DFT results

According to r²SCAN+rVV10, one H2O molecule in borophosphosilicate glass with three B and two P to 14 Si (modelled as Si28B6P4O75) (at one cell's lowest site, centred 1.93 Å from the nearest atom of the undisturbed glass, closest contact H to O 1.44 Å) (remark: not checked against measurements; the glass is a bond-switching model) has a solution energy (from the free gas, negative if bound) of -0.73 eV and a zero-point correction to the solution energy of 0.15 eV.
According to PBEsol on r²SCAN geometries, a Fe-for-Ti substitution in TiSi2 in Fddd (remark: not checked against measurements) has a solution energy (against bulk Fe and bulk Ti) of 1.37 eV.
According to PBEsol on rescaled r²SCAN geometries, the V_Ir–N complex in IrSi in Pnma (N coordinated by 3 Si and 1 Ir, vacancy formation energy included, N referenced to N2 gas and removed Ir to elemental Ir) (remark: not checked against measurements) has a solution energy (without zero-point energy) of 1.68 eV and a solution energy (with zero-point energy from r2SCAN) of 1.71 eV.
At the PBEsol on r²SCAN geometries level, an excess Al atom in non-crystalline Ru72B28 (initially placed in the largest voids and relaxed, averaged over sites) (remark: not checked against measurements; a learned potential made the glass) shows a solution energy (against bulk Al) of -0.28 eV.
According to r2SCAN, the V_W–O complex in WC in P-6m2 (O next to 5 W and 1 C, host C displaced off the lattice sites, including the vacancy's formation, O taken from O2 gas, removed W referred to the pure element) (remark: not checked against measurements) has a solution energy (without zero-point energy) of 4.16 eV and a solution energy (with zero-point energy) of 4.19 eV.
According to RPBE on r²SCAN geometries, a Ni-for-Zr substitution in ZrB2 in P6/mmm (rich limits from the elemental reference phases or the onset of spontaneous vacancy formation, neglecting secondary compound phases) (remark: not checked against measurements; may not be converged with the cell's size) has a solution energy (Zr-rich, Ni from bulk Ni) of 4.33 eV and a solution energy (B-rich, Ni from bulk Ni) of 1.34 eV.
According to r²SCAN+rVV10 on rescaled r²SCAN geometries, O trapped at a vacancy of Al in Ti2AlC in P63/mmc (O next to 3 Ti, including the vacancy's formation, O taken from H2O with release of H2, removed Al referred to the pure element) (remark: not checked against measurements) has a solution energy (without zero-point energy) of 0.94 eV and a solution energy (with zero-point energy from r2SCAN) of 0.71 eV.
At the r2SCAN level, Rh on Cu's site in CuAl2 in I4/mcm (rich limits set by the pure elements or spontaneous vacancies, ignoring other compounds) (remark: not checked against measurements) shows a solution energy (Cu-rich, Rh from bulk Rh) of -1.64 eV and a solution energy (Al-rich, Rh from bulk Rh) of -2.13 eV.